{"formula": "a-InGaZnO (In:Ga:Zn = 1:1:4) with one O atom replaced by F", "case": "O site originally coordinated by Ga (1.86 Å), Zn (2.06 Å) and In (2.09 Å), EF at the CBM, referenced to ½F2 and ½O2", "xc": "r2SCAN", "remark": "a learned potential made the glass; not checked against measurements; one site in one model; may include the glass's own relaxation", "formation energy in charge state +1 [eV]": -1.34}
{"formula": "BOH adsorbed on the W (110) facet", "xc": "RPBE//rev-vdW-DF2", "remark": "the same calculation in rev-vdW-DF2 missed its lab check", "E_form (ref. BH3(g), H2O(g), H2(g)) [eV]": -2.17}